First-principles data

According to r2SCAN+rVV10, Ta3SeBr7 (P3m1, trigonal) has a crystallographic density Dx of 6.95 g/cm^3, an energy relative to the most stable decomposition products of -34 meV per atom and a cohesion energy of 4.51 eV/atom.

At the DFT (PBEsol) level, NbTaK2O6 (R3m, rhombohedral) shows a crystallographic density Dx of 5.84 g/cm^3.

According to r2SCAN+rVV10, TaTe3 (P21/m, monoclinic) has a crystallographic density Dx of 8.28 g/cm^3, an energy relative to the most stable decomposition products of 58 meV per atom, a cohesion energy of 4.25 eV/atom and an electronic DOS g(EF) of 0.26 per eV per atom.

At the DFT (r2SCAN) level, Sn2PdNa2 (I41/amd, tetragonal) shows a crystallographic density Dx of 5.64 g/cm^3, an energy relative to the most stable decomposition products of 69 meV per atom, a cohesion energy of 2.86 eV/atom and an electronic DOS g(EF) of 0.41 per eV per atom.

According to DFT (r2SCAN), Co2MnB4 (Immm, orthorhombic) has a crystallographic density Dx of 6.69 g/cm^3, an energy relative to the most stable decomposition products of 33 meV per atom, a cohesion energy of 5.63 eV/atom and an electronic DOS g(EF) of 0.30 per eV per atom.

At the r2SCAN+rVV10 level, WC-type ZrSe (P-6m2) shows a crystallographic density Dx of 7.09 g/cm^3, an energy relative to the most stable decomposition products of -154 meV per atom, a cohesion energy of 5.93 eV/atom and an electronic DOS g(EF) of 0.08 per eV per atom.

At the r2SCAN+rVV10 level, Pb2NaSbS4 (Fmm2, orthorhombic) shows a crystallographic density Dx of 5.65 g/cm^3, an energy relative to the most stable decomposition products of 14 meV per atom and a cohesion energy of 3.53 eV/atom.

According to DFT (r2SCAN), AgHgCO3F (P1, triclinic) has a crystallographic density Dx of 7.01 g/cm^3 and a cohesion energy of 3.93 eV/atom.

According to DFT (r2SCAN), CaIn2 (Imma) has a crystallographic density Dx of 5.47 g/cm^3, an energy relative to the most stable decomposition products of 61 meV per atom, a cohesion energy of 2.83 eV/atom and an electronic DOS g(EF) of 0.35 per eV per atom.

According to r2SCAN+rVV10, ZrNiH4 (I41/a) has a crystallographic density Dx of 5.43 g/cm^3, a cohesion energy of 3.62 eV/atom and an electronic DOS g(EF) of 0.063 per eV per atom.

At the r2SCAN+D4 level, CrVO4-type GaPO4 (Cmcm) shows a crystallographic density Dx of 4.48 g/cm^3 and an energy relative to the most stable decomposition products of 13 meV per atom. Experiment gives GaPO4 (trigonal, P3121) a density of 3.567 g/cm³.

According to DFT (r2SCAN), Mn7CuSi13 (Cc) has a crystallographic density Dx of 5.37 g/cm^3 and a cohesion energy of 4.32 eV/atom.

At the r2SCAN+rVV10 level, KPdBi (Cmcm) shows a crystallographic density Dx of 7.16 g/cm^3, an energy relative to the most stable decomposition products of -20 meV per atom, a cohesion energy of 3.06 eV/atom and an electronic DOS g(EF) of 0.04 per eV per atom.

According to DFT (PBEsol), InKH3 (Pm-3m, cubic) has a crystallographic density Dx of 3.55 g/cm^3 and an electronic DOS g(EF) of 0.13 per eV per atom.

According to r2SCAN+D4, GaOF (Pna21, orthorhombic) has a crystallographic density Dx of 5.77 g/cm^3 and an energy relative to the most stable decomposition products of 59 meV per atom.

At the r2SCAN+rVV10 level, NiTa2Te5 (Cmcm, orthorhombic) shows a crystallographic density Dx of 8.18 g/cm^3, an energy relative to the most stable decomposition products of -2 meV per atom, a cohesion energy of 4.67 eV/atom and an electronic DOS g(EF) of 0.22 per eV per atom.